Relaxed structures from a DFT study of a Ge vacancy near the interface of HfO2/SiO2 on Si0.75Ge0.25(001) strained to Si

They can include metastable forms and reference structures, such as a clean host or a free molecule. Learned potentials proposed many of the starting structures, and made any amorphous part.

A periodic cell (Ge21H4Hf33O130Si100, charge +2), relaxed in HSE06:
288
Lattice="10.8885 0 0 0 10.8885 0 1.0626 -0.3853 38.1647" pbc="T T T"
Si 1.58 1.542 0.247
O 2.909 2.481 0.219
Si 3.974 3.745 0.243
O 8.271 8.109 0.19
Si 9.425 9.256 0.207
Si 7.223 6.901 0.345
Si 7.488 1.757 0.447
Si 2.113 7.39 0.42
Si 9.165 3.47 0.466
O 2.911 8.905 0.494
Si 2.405 10.301 1.23
Si 0.148 8.1 1.542
Si 8.468 0.017 1.636
Si 5.688 2.751 1.588
Si 3.001 5.506 1.557
Ge 8.3 5.284 1.739
Ge 0.082 2.603 1.755
Ge 5.671 7.931 1.808
H 3.717 0.296 1.926
Ge 1.511 4.17 2.928
Si 4.434 1.366 3.012
Si 9.76 6.704 2.966
Ge 6.972 9.581 2.958
Si 1.367 9.422 3.102
Si 9.713 1.233 3.194
Si 6.895 4.028 3.159
Si 4.242 6.655 3.161
Ge 2.856 2.652 4.295
Si 8.314 2.653 4.448
Si 0.159 5.413 4.43
Ge 8.356 8.048 4.363
Si 2.861 8.115 4.401
Si 5.609 10.832 4.449
Si 0.169 10.812 4.537
Si 5.624 5.37 4.556
Si 1.544 1.32 5.818
Si 6.959 1.313 5.79
Si 4.207 3.994 5.777
Si 9.691 4.035 5.795
Si 1.511 6.764 5.763
Si 4.227 9.471 5.795
Si 9.666 9.452 5.801
Si 6.982 6.762 5.85
Ge 8.311 -0.065 7.179
Si 2.918 -0.012 7.174
Ge 5.568 2.641 7.165
Si 11.059 2.682 7.175
Ge 2.86 5.389 7.159
Si 8.369 5.407 7.188
Si 5.607 8.131 7.188
Ge 11.015 8.063 7.176
Si 9.703 1.315 8.539
Ge 6.951 4.059 8.55
Si 4.271 6.742 8.543
Ge 1.515 9.509 8.536
Si 4.243 1.302 8.605
Si 1.496 4.043 8.568
Si 9.673 6.735 8.618
Si 6.953 9.47 8.587
Si 10.994 -0.058 9.919
Si 5.643 -0.031 9.949
Si 2.906 2.736 9.913
Ge 2.916 8.11 9.946
Ge 8.318 2.639 9.959
Si 5.588 5.409 9.952
Si 11.054 5.388 9.963
Si 8.315 8.124 9.957
Si 1.512 1.336 11.133
Si 9.657 4.059 11.293
Si 1.518 6.754 11.329
Si 6.939 6.771 11.293
Si 4.327 9.498 11.29
Si 6.956 1.286 11.405
Si 4.267 4.059 11.363
Si 9.652 9.489 11.356
Ge 2.918 0.05 12.511
Ge 11.015 2.598 12.547
Ge 8.289 5.422 12.701
Si 2.944 5.492 12.701
Si 11.057 8.131 12.68
Si 8.296 -0.079 12.8
Si 5.621 2.681 12.765
Ge 5.641 8.136 12.754
Ge 1.526 4.027 13.865
Si 1.604 9.543 13.875
Si 4.248 1.28 14.072
Si 9.726 1.262 14.065
Si 9.705 6.803 14.07
Si 6.939 4.052 14.164
Si 4.197 6.864 14.191
Ge 6.998 9.47 14.348
Si 2.606 2.466 15.226
Si 10.882 5.165 15.218
Si 0.511 0.13 15.299
Si 8.67 2.916 15.316
Si 3.222 8.727 15.352
Si 5.02 10.371 15.391
Si 5.805 5.715 15.456
Si 8.228 7.787 15.632
O 1.527 1.34 15.697
O 9.776 4.054 15.746
O 7.039 6.702 15.849
H 0.766 5.767 16.319
O 3.027 3.277 16.554
O 8.15 2.151 16.65
O 11.171 10.209 16.699
H 5.269 -0.08 16.792
O 2.451 8.623 16.815
O 5.086 5.388 16.869
O 8.88 8.034 17.109
Si 1.259 9.337 17.686
O 6.471 3.544 18.001
Si 7.845 2.7 18.149
Si 2.572 3.353 18.111
O 10.026 5.885 18.136
O 1.056 3.961 18.213
Si 5.303 4.624 18.275
Si 9.774 7.468 18.36
O 11.203 8.219 18.359
O 9.217 3.452 18.609
O 2.654 1.867 18.702
O 3.817 4.176 18.769
Si 10.491 4.468 18.799
O 1.946 10.242 18.826
O 7.426 1.498 19.109
O 5.936 5.545 19.44
Si 2.05 0.739 19.673
O 9.004 7.724 19.781
O 11.439 1.256 20.031
O 6.659 10.069 20.118
Si 7.52 0.541 20.397
O 10.706 4.713 20.362
O 9.115 0.264 20.577
O 2.919 0.576 21.011
Si 6.379 5.185 20.961
Si 10.376 1.03 21.201
O 7.821 4.532 21.231
Si 9.196 7.986 21.377
Hf 5.995 8.799 21.453
O 5.276 4.161 21.594
O 6.375 6.661 21.648
O 10.364 8.944 21.74
O 7.067 1.212 21.782
O 3.253 5.765 21.831
O 10.028 2.416 22.041
Hf 9.705 4.464 21.984
O 4.152 8.236 22.045
O 9.316 6.576 22.223
O 7.852 8.561 22.19
O 2.849 3.156 22.323
O 1.558 7.709 22.304
Si 3.888 4.373 22.356
O 11.027 0.281 22.483
Si 3.016 7.194 22.531
O 5.41 10.27 22.723
Hf 3.135 1.045 22.925
O 11.276 4.815 23.297
Hf 0.698 9.243 23.271
O 2.59 9.969 23.433
Hf 7.573 6.644 23.478
Hf 6.576 0.86 23.669
O 4.891 1.954 23.714
O 1.584 1.829 23.871
O 3.842 4.601 24.012
O 6.465 5.021 23.982
Hf 10.436 1.557 24.097
O 8.853 4.877 24.096
O 8.405 1.999 24.15
O 3.348 7.215 24.204
O 5.878 7.619 24.194
Hf 1.838 3.841 24.326
Hf 4.443 9.202 24.27
O 11.465 7.843 24.809
Hf 10.431 6.049 24.871
O 8.733 7.456 24.924
O 10.645 10.628 24.882
O 6.218 10.17 25.039
Hf 5.036 5.932 25.147
O 3.71 0.355 25.203
Hf 7.501 3.622 25.161
O 11.008 3.081 25.41
O 1.378 5.5 25.605
O 6.572 1.694 25.672
Hf 4.535 2.219 25.839
O 2.71 3.03 26.053
O 5.589 4.027 26.096
Hf 2.156 7.332 26.163
O 3.706 8.793 26.17
O 6.703 6.293 26.475
O 3.759 6.046 26.681
O 8.62 9.79 26.663
O 9.797 6.024 26.754
Hf 6.84 -0.217 26.886
Hf 8.313 7.601 26.916
Hf 10.537 10.454 26.928
O 1.458 0.801 27.01
O 1.28 9.141 27.017
Hf 3.021 10.5 27.034
O 7.991 3.775 27.058
O 9.938 1.482 27.191
Hf 0.95 2.742 27.31
O 4.681 0.943 27.491
O 6.522 8.839 27.68
Hf 6.516 4.947 28.038
O 1.935 6.921 28.229
O 9.983 7.953 28.178
O 7.265 1.171 28.317
O 10.391 3.941 28.354
Hf 8.879 2.524 28.511
O 2.246 3.825 28.497
O 4.912 3.724 28.639
Hf 3.384 5.504 28.669
O 8.037 6.19 28.693
Hf 9.969 5.887 28.886
O 5.235 6.427 29
O 2.762 9.748 29
O 10.629 10.355 29.017
Hf 0.835 8.538 29.119
Hf 5.607 1.923 29.328
O 0.932 1.906 29.52
Hf 5.818 8.353 29.501
O 7.305 3.484 29.558
O 5.426 10.505 29.757
O 3.755 1.549 30.062
O 11.068 6.966 30.285
O 9.267 1.889 30.416
Hf 2.368 3.003 30.372
O 7.434 8.246 30.494
O 2.907 5.14 30.574
Hf 3.632 10.402 30.611
Hf 10.903 0.514 30.714
O 9.571 4.665 30.93
O 4.433 8.5 30.981
O 0.912 9.385 31.036
O 5.876 2.51 31.404
Hf 7.951 3.247 31.528
O 1.963 0.896 31.734
O 1.097 3.706 31.864
Si 10.614 4.514 32.137
Si 7.753 8.441 32.056
O 7.097 4.932 32.229
O 3.534 3.424 32.251
Hf 11.191 7.878 32.269
O 9.908 0.126 32.432
O 2.431 7.233 32.404
O 9.2 7.883 32.377
O 7.484 9.984 32.435
Si 4.855 2.624 32.665
Hf 2.551 5.221 32.661
O 7.837 1.735 32.814
O 11.272 5.821 32.818
O 3.262 9.879 32.758
O 6.537 7.618 32.861
Hf 4.128 8.001 32.996
Si 8.433 0.267 33.051
Si 2.773 0.492 33.095
O 4.269 1.163 33.08
O 4.77 5.989 33.101
O 9.794 3.586 33.235
Si 6.416 5.973 33.21
O 5.44 3.328 34.028
O 11.239 8.697 34.108
O 1.931 0.748 34.421
O 7.245 5.883 34.623
O 8.28 0.043 34.679
O 2.594 5.387 34.668
Si 9.997 3.402 34.868
O 3.504 7.878 34.895
O 11.53 2.869 35.224
Si 1.952 1.913 35.535
O 3.476 2.5 35.517
O 8.829 2.466 35.453
Si 5.103 2.748 35.511
O 9.666 4.868 35.453
O 9.358 7.416 35.464
Si 10.831 8.134 35.537
Si 8.538 6.035 35.579
Si 2.625 6.708 35.589
Si 7.815 1.209 35.675
O 6.207 1.547 35.659
O 1.091 7.09 36.001
O 5.363 3.686 36.835
O 10.784 9.212 36.809
O 1.838 1.2 36.998
O 7.878 5.927 37.078
O 3.271 6.447 37.084
O 8.095 0.718 37.195
H 10.732 3.585 37.343

A periodic cell (Ge43H8Hf66O260Si200, charge +2), relaxed in HSE06:
577
Lattice="10.8885 10.8885 0 -10.8885 10.8885 0 1.0626 -0.3853 38.1647" pbc="T T T"
O 2.816 13.699 0.133
O -2.579 8.127 0.174
Si -1.38 9.234 0.201
O -7.954 13.324 0.19
Si 4.019 14.795 0.225
O -2.604 19.005 0.167
Si -1.486 20.177 0.223
Si 1.998 6.993 0.274
Si 4.058 9.35 0.276
Si -9.311 12.43 0.252
Si 1.598 12.64 0.336
Si -6.886 14.584 0.259
Si -3.613 6.913 0.363
Si -3.712 17.848 0.402
Si -1.732 3.48 0.488
O -7.96 8.949 0.509
Si -3.358 12.651 0.464
Si 7.449 12.675 0.494
Si -1.742 14.432 0.483
Si 2.106 18.335 0.452
Si -8.474 10.337 1.254
Si 0.266 8.099 1.498
Ge 2.825 10.929 1.525
Si 3.031 5.399 1.614
Ge 5.555 8.136 1.64
Si -2.334 10.92 1.622
Si -5.162 13.623 1.606
Si 5.636 13.677 1.613
Si 3.027 16.49 1.593
Si 0.134 19.027 1.568
Si 8.424 10.918 1.663
Ge -2.619 16.233 1.721
Ge 0.087 2.612 1.757
Ge -2.541 5.315 1.768
Ge 0.061 13.64 1.774
Ge -5.135 7.952 1.863
H -7.152 11.186 1.921
Si -1.055 6.752 2.949
Si 4.276 12.248 2.929
Ge 1.52 4.133 2.972
Si 1.52 9.502 2.958
Ge -3.851 9.64 2.968
Ge 6.956 9.573 2.994
Si -6.433 12.26 3.029
Ge 1.534 15.143 2.972
Si -1.143 17.62 2.983
Si -3.997 4.068 3.143
Si 4.296 6.729 3.083
Si 1.362 20.354 3.118
Si -1.184 1.25 3.189
Si -6.624 6.729 3.199
Si -1.117 12.169 3.183
Si -3.977 14.949 3.16
Si 2.892 8.152 4.349
Ge -8.012 13.532 4.33
Ge 2.904 13.624 4.323
Si -2.579 2.688 4.44
Si 0.179 5.437 4.436
Ge -2.481 8.07 4.355
Si -8.017 8.179 4.428
Si 5.567 10.909 4.383
Si -2.545 13.573 4.437
Ge -2.535 19.01 4.359
Si 0.256 10.814 4.462
Si -5.245 10.856 4.463
Si -5.274 16.318 4.511
Si 0.169 16.375 4.452
Si -5.241 5.413 4.569
Si -10.727 10.848 4.557
Si 1.548 6.806 5.731
Si 4.239 4.034 5.761
Si -1.189 4.06 5.79
Si -3.871 6.8 5.849
Si 6.999 6.79 5.831
Si -6.634 9.51 5.817
Si -1.16 9.501 5.761
Si 4.249 9.509 5.761
Si 9.677 9.467 5.814
Si -9.335 12.217 5.842
Si -3.899 12.243 5.79
Si 1.571 12.245 5.788
Si 6.94 12.221 5.758
Si 4.22 14.946 5.803
Si -1.174 14.958 5.796
Si 1.525 17.708 5.788
Ge 2.878 5.423 7.14
Si 0.18 2.711 7.179
Si -2.502 5.434 7.193
Ge 0.156 8.097 7.154
Si -5.251 8.16 7.197
Si 5.622 8.165 7.166
Ge -2.537 10.85 7.155
Si -7.953 10.901 7.202
Si 2.936 10.904 7.153
Ge 8.307 10.86 7.158
Ge -5.302 13.571 7.16
Si 0.193 13.591 7.163
Ge 5.587 13.569 7.159
Si -2.511 16.33 7.178
Ge 2.879 16.335 7.178
Ge 0.146 19.008 7.201
Si -1.182 1.335 8.528
Si 4.289 6.774 8.525
Ge 1.534 9.543 8.526
Si -1.163 12.231 8.53
Ge -3.922 4.087 8.555
Si 1.515 4.08 8.557
Si -6.596 6.78 8.558
Si -1.188 6.771 8.604
Ge -9.351 9.536 8.569
Si -3.9 9.509 8.577
Si 6.965 9.501 8.574
Si -6.619 12.232 8.606
Si 4.26 12.22 8.59
Ge -3.917 14.982 8.551
Si 1.515 14.96 8.561
Si -1.2 17.651 8.614
Si 2.92 2.771 9.91
Si 5.599 5.444 9.947
Ge 2.932 8.137 9.935
Si 8.329 8.156 9.95
Si -5.219 10.889 9.948
Si 0.123 10.858 9.914
Si 5.657 10.885 9.944
Si 11.005 10.869 9.923
Si 2.923 13.649 9.906
Si 0.183 5.422 9.959
Ge -7.945 8.143 9.968
Si -2.55 8.154 9.953
Ge -2.552 13.555 9.953
Ge 8.336 13.555 9.959
Si 0.18 16.304 9.96
Si 5.605 16.327 9.96
Si 1.526 1.371 11.135
Si 1.529 12.25 11.131
Si -1.212 4.087 11.289
Si -3.929 6.803 11.289
Si 1.537 6.784 11.328
Si 6.953 6.803 11.284
Si -6.535 9.53 11.295
Si 4.34 9.521 11.281
Si -1.212 14.971 11.289
Si 1.536 17.665 11.333
Si 4.281 4.09 11.361
Si -1.218 9.518 11.356
Si 9.665 9.518 11.355
Si -3.909 12.205 11.405
Si 6.972 12.201 11.402
Si 4.281 14.97 11.363
Ge 0.146 2.633 12.55
Ge -7.954 10.969 12.507
Ge 2.931 10.959 12.506
Ge 0.146 13.513 12.545
Ge -2.583 5.449 12.696
Si 2.955 5.516 12.706
Si 0.183 8.156 12.683
Ge -2.587 16.338 12.689
Si 2.955 16.398 12.708
Si 0.182 19.045 12.68
Ge -5.222 8.165 12.757
Ge 5.658 8.163 12.75
Si -2.574 10.837 12.806
Si 8.311 10.837 12.804
Si -5.252 13.598 12.764
Si 5.636 13.594 12.768
Ge 1.542 4.055 13.88
Si -9.269 9.569 13.871
Si 1.618 9.566 13.876
Ge 1.541 14.935 13.877
Si -1.172 6.826 14.071
Si -6.626 12.199 14.071
Si -1.141 12.177 14.066
Si 4.261 12.191 14.068
Si 9.745 12.179 14.064
Si -1.173 17.713 14.066
Si 4.211 6.893 14.191
Si -3.932 14.969 14.157
Si 6.956 14.967 14.161
Si 4.212 17.781 14.188
Ge 7.011 9.494 14.348
Ge -3.873 9.496 14.354
Si 2.618 2.484 15.232
Si 0 5.188 15.224
Si 2.617 13.367 15.23
Si 0 16.075 15.217
Si 0.527 0.155 15.296
Si -2.205 2.941 15.318
Si -7.654 8.753 15.347
Si 0.526 11.04 15.301
Si -2.205 13.832 15.312
Si 3.234 8.752 15.352
Si -5.855 10.401 15.389
Si 5.033 10.398 15.39
Si -5.069 5.739 15.454
Si 5.821 5.737 15.453
Si -2.651 7.805 15.635
Si 8.237 7.804 15.63
O 1.54 1.361 15.718
O 1.54 12.246 15.722
O -1.102 4.078 15.768
O -1.103 14.968 15.765
O -3.838 6.722 15.876
O 7.05 6.722 15.874
H 0.764 5.796 16.331
H 0.767 16.684 16.322
O 3.042 3.284 16.572
O -2.738 13.068 16.649
O 3.044 14.169 16.567
O 0.29 10.225 16.703
O 8.154 13.063 16.654
O 0.292 21.116 16.698
O 2.462 8.637 16.82
H -5.611 10.831 16.795
H 5.28 10.83 16.795
O 2.462 19.527 16.815
O 5.107 5.386 16.869
O 5.099 16.284 16.869
O -2.001 8.05 17.121
O -1.998 18.937 17.114
Si 1.266 9.349 17.683
Si 1.267 20.24 17.678
O -4.422 14.423 18.042
O 6.473 14.439 18.029
Si 2.579 3.367 18.12
Si 2.579 14.252 18.115
O 1.061 3.973 18.228
O -0.859 5.899 18.158
Si -3.036 13.594 18.152
Si 7.85 13.597 18.154
O 1.061 14.858 18.223
O -0.853 16.787 18.155
Si 5.308 4.633 18.278
Si 5.304 15.525 18.275
Si -1.107 7.484 18.365
O 0.323 8.234 18.369
Si -1.106 18.372 18.36
O 0.323 19.126 18.365
O -1.669 3.46 18.625
O -1.669 14.351 18.622
O -8.228 12.778 18.734
O 2.659 12.773 18.727
O 3.819 4.199 18.78
Si -0.394 4.478 18.805
O -8.936 10.255 18.826
O 1.95 10.253 18.832
O 3.819 15.082 18.777
Si -0.392 15.365 18.803
O -3.431 12.376 19.107
O 7.437 12.392 19.119
O -4.959 5.558 19.448
O 5.942 5.556 19.445
Si -8.838 11.634 19.678
Si 2.051 11.634 19.679
O -1.877 7.738 19.792
O -1.879 18.623 19.785
O 0.548 1.254 20.041
O 0.55 12.145 20.043
O -4.228 10.07 20.126
O 6.653 10.073 20.128
O -0.183 4.712 20.374
Si -3.364 11.43 20.401
Si 7.516 11.433 20.404
O -0.179 15.598 20.372
O -1.772 11.144 20.606
O 9.11 11.146 20.591
Si -4.52 5.184 20.964
O -7.975 11.46 21.022
O 2.916 11.465 21.022
Si -4.509 16.075 20.963
Si -0.515 1.024 21.208
O -3.078 4.532 21.239
Si -0.508 11.917 21.216
O -3.069 15.421 21.243
Si -1.7 7.984 21.389
Si -1.693 18.873 21.381
Hf -4.901 8.795 21.451
Hf 5.993 8.797 21.458
O 5.268 15.047 21.6
O -5.617 15.054 21.594
O -4.526 6.657 21.66
O 6.374 6.66 21.657
O 3.24 5.765 21.829
O -0.542 8.946 21.775
O -3.83 12.102 21.783
O 7.061 12.096 21.794
O 3.246 16.649 21.84
O -0.526 19.829 21.753
O -0.869 2.409 22.05
Hf -1.192 4.459 21.986
O 4.148 8.232 22.033
Hf -1.181 15.351 21.99
O -6.741 8.231 22.061
O -0.86 13.302 22.056
O -1.583 6.571 22.231
O -3.05 8.556 22.197
O 7.852 8.558 22.197
O -1.573 17.462 22.229
O 2.845 3.154 22.327
O 1.553 7.715 22.306
O 2.843 14.039 22.333
O 1.552 18.59 22.316
Si 3.881 4.375 22.352
Si 3.88 15.257 22.364
O 0.134 0.275 22.49
Si 3.012 7.196 22.526
O 0.151 11.171 22.495
Si 3.01 18.076 22.543
O -5.482 10.262 22.727
O 5.409 10.261 22.737
Hf -7.761 11.927 22.933
Hf 3.13 11.931 22.932
O 0.377 4.811 23.299
Hf 0.696 9.243 23.286
O 0.385 15.695 23.314
Hf 0.691 20.124 23.284
O -8.306 9.962 23.44
O 2.593 9.966 23.444
Hf -3.327 6.634 23.485
Hf -3.313 17.53 23.484
Hf -4.316 11.743 23.671
Hf 6.571 11.741 23.683
O -6.002 12.833 23.72
O 4.884 12.83 23.732
O 1.572 1.825 23.868
O 1.584 12.714 23.89
O 3.836 4.605 24.006
O -4.434 5.01 23.992
O 3.834 15.485 24.02
O -4.421 15.905 23.984
Hf -0.463 1.547 24.101
O -2.046 4.869 24.103
Hf -0.453 12.441 24.112
O -2.037 15.759 24.106
O 3.345 7.218 24.199
O -5.018 7.608 24.211
O 5.876 7.614 24.198
O -2.485 12.878 24.158
O 8.395 12.879 24.159
O 3.341 18.096 24.215
Hf 1.833 3.836 24.321
Hf -6.45 9.194 24.275
Hf 4.44 9.199 24.285
Hf 1.836 14.724 24.345
O 0.567 7.838 24.816
O 0.57 18.721 24.821
Hf -0.469 6.041 24.874
O -2.166 7.448 24.93
O -0.244 10.624 24.897
O 10.63 10.615 24.886
Hf -0.466 16.928 24.891
O -2.164 18.332 24.942
O -4.676 10.163 25.041
Hf 5.036 5.925 25.142
O 6.214 10.16 25.055
O -7.186 11.234 25.207
O 3.707 11.229 25.23
Hf -3.392 14.502 25.169
Hf 7.491 14.502 25.173
Hf 5.028 16.81 25.162
O 0.107 3.074 25.405
O 0.115 13.958 25.429
O 1.369 5.492 25.602
O 1.371 16.378 25.624
O -4.32 12.573 25.675
O 6.566 12.572 25.688
Hf -6.358 13.094 25.846
Hf 4.529 13.087 25.863
O 2.704 3.014 26.038
O 2.708 13.908 26.071
O -5.307 14.906 26.089
O 5.578 14.903 26.106
Hf 2.149 7.324 26.16
O -7.19 8.785 26.178
O 3.704 8.779 26.182
Hf 2.15 18.21 26.179
O -4.193 6.275 26.484
O 6.693 6.283 26.488
O 3.748 6.033 26.661
O -2.279 9.786 26.67
O 8.608 9.768 26.678
O 3.752 16.925 26.694
O -1.105 6.007 26.753
O -1.1 16.899 26.771
Hf -2.587 7.591 26.922
Hf 8.301 7.586 26.94
Hf -0.36 10.438 26.945
Hf 10.524 10.439 26.936
Hf -4.063 10.662 26.893
Hf 6.829 10.65 26.911
O 1.444 0.785 26.998
O 1.281 9.131 27.027
Hf -7.878 10.488 27.042
O 1.46 11.674 27.036
O 1.269 20.016 27.028
O -2.907 3.762 27.069
Hf 3.02 10.479 27.066
O -2.905 14.652 27.066
O -0.97 1.467 27.189
O -0.95 12.355 27.21
Hf 0.93 2.724 27.302
Hf 0.947 13.614 27.332
O -6.206 11.807 27.489
O 4.681 11.808 27.514
O -4.378 8.827 27.683
O 6.505 8.833 27.725
Hf -4.376 15.824 28.05
Hf -4.386 4.926 28.051
O 1.93 6.902 28.217
O -0.91 7.947 28.165
O 1.933 17.802 28.244
O -0.919 18.824 28.197
O -3.627 12.048 28.322
O 7.253 12.036 28.342
O -0.507 3.925 28.352
O -0.504 14.814 28.368
O 2.243 3.789 28.465
Hf -2.014 13.399 28.529
Hf 8.867 13.396 28.525
O 2.234 14.703 28.515
Hf 3.377 5.477 28.637
O -5.977 14.59 28.628
O 4.898 14.589 28.649
O -2.864 6.185 28.695
Hf 3.373 16.38 28.689
O -2.862 17.063 28.71
Hf -0.933 5.871 28.885
Hf -0.929 16.758 28.911
O -5.661 6.409 29.011
O 5.212 6.411 29.002
O -8.14 9.742 29.009
O 2.777 9.715 29.028
O -0.26 10.336 29.031
O 10.612 10.341 29.021
Hf 0.837 8.519 29.123
Hf 0.82 19.412 29.137
Hf -5.281 12.795 29.341
Hf 5.584 12.782 29.354
O 0.911 1.879 29.499
Hf -5.085 8.342 29.508
Hf 5.773 8.342 29.55
O 0.932 12.778 29.546
O -3.587 14.362 29.57
O 7.291 14.358 29.563
O -5.467 10.497 29.763
O 5.396 10.487 29.808
O -7.145 12.418 30.04
O 3.732 12.41 30.085
Hf 2.35 2.973 30.342
O 0.169 6.953 30.269
O 0.175 17.834 30.293
O -1.623 12.763 30.425
O 9.257 12.767 30.424
Hf 2.365 13.883 30.396
O 2.88 5.114 30.522
O -3.474 8.244 30.501
O 7.388 8.213 30.533
Hf -7.264 10.395 30.62
O 2.908 16.014 30.591
Hf 3.604 10.367 30.678
Hf 0.014 11.384 30.733
Hf 10.883 11.387 30.727
O -1.35 4.651 30.907
O -1.322 15.541 30.945
O -6.468 8.494 30.984
O 0.928 9.364 31.037
O 0.88 20.26 31.047
O 4.418 8.484 31.063
O -5.019 13.38 31.406
O 5.853 13.396 31.408
Hf -2.944 14.128 31.55
Hf 7.926 14.128 31.54
O 1.944 0.887 31.721
O 1.065 3.69 31.814
O 1.959 11.735 31.778
O 1.088 14.583 31.878
Si -0.305 4.497 32.112
Si -3.156 8.429 32.067
Si 7.727 8.415 32.094
O 3.522 3.402 32.202
O -3.807 4.93 32.236
Si -0.283 15.391 32.159
O -3.804 15.807 32.246
Hf 0.283 7.867 32.276
O 3.516 14.293 32.273
Hf 0.284 18.756 32.299
O 2.404 7.216 32.419
O -1.707 7.865 32.363
O -0.995 10.984 32.431
O 9.887 11.008 32.442
O 2.417 18.111 32.409
O -1.705 18.746 32.377
O -3.42 9.969 32.457
O 7.475 9.961 32.467
Hf 2.514 5.189 32.587
Si -6.053 13.499 32.66
Si 4.842 13.495 32.682
Hf 2.545 16.1 32.694
O 0.351 5.813 32.765
O -7.661 9.869 32.754
O -3.054 12.606 32.812
O 7.811 12.606 32.8
O 0.379 16.7 32.831
O -4.372 7.604 32.867
O 6.524 7.597 32.917
O 3.239 9.843 32.873
Hf -6.782 7.996 33.009
O -6.642 12.031 33.05
O 4.752 5.956 33.104
Hf 4.069 7.951 33.112
Si -2.463 11.139 33.069
Si 8.413 11.146 33.074
Si -8.144 11.374 33.093
O 4.266 12.022 33.073
O 4.746 16.868 33.102
O -1.112 3.578 33.222
Si 6.399 5.949 33.242
Si -4.497 5.96 33.225
Si 2.764 11.363 33.156
O -1.102 14.475 33.258
O -5.475 14.195 34.024
O 5.447 14.214 34.02
O 0.321 8.701 34.091
O 0.322 19.589 34.117
O 1.905 0.758 34.412
O 1.939 11.663 34.478
O 2.441 5.174 34.557
O -3.69 5.871 34.644
O -2.602 10.927 34.693
O 8.252 10.951 34.7
O 2.589 16.293 34.688
O -3.665 16.738 34.653
Si -0.909 3.412 34.868
Si -0.893 14.301 34.902
O 3.485 18.777 34.897
O 3.431 7.586 34.98
O 0.612 2.857 35.226
O 0.646 13.78 35.244
O -1.25 4.889 35.422
O -1.606 7.449 35.422
O 8.798 13.378 35.436
Si 1.936 1.915 35.543
O 3.472 2.473 35.509
Si -0.104 8.113 35.511
O -2.063 13.351 35.451
O 3.486 13.44 35.508
Si -5.792 13.616 35.521
Si 5.112 13.69 35.532
O -1.245 15.764 35.477
O -1.559 18.309 35.453
Si -2.383 6.046 35.586
Si 2.454 6.42 35.573
O -4.681 12.416 35.639
Si 1.967 12.836 35.593
Si -2.378 16.928 35.625
Si 2.605 17.615 35.617
Si -0.09 19.032 35.556
Si -3.07 12.094 35.694
Si 7.798 12.121 35.706
O 6.191 12.466 35.686
O 0.954 6.957 35.89
O 1.065 17.982 35.993
O -0.06 9.172 36.784
O -5.513 14.544 36.842
O 5.426 14.683 36.795
O -0.118 20.118 36.811
O 1.828 1.197 36.999
O 2.847 5.818 37.044
O -3.001 5.947 37.098
O 1.873 12.141 37.056
O -3.036 16.856 37.112
O 3.252 17.388 37.107
H 5.774 9.52 37.228
O -2.789 11.62 37.212
O 8.097 11.643 37.216
H -0.192 3.586 37.349
H -0.168 14.504 37.346
O 4.011 7.855 38
